Calculated properties

## Ta$_{2}$W$_{3}$Ru$_{4}$ in P$\bar{3}$m1, No. 164
MACE-MPA-0 (machine-learned potential) results
bulk modulus B: 250 GPa

## MgCdSTe in P3m1, No. 156, [0001] axis strained uniaxially by +1%
PBEsol results
remark: without LO-TO splitting
highest Γ-point phonon frequency: 339 1/cm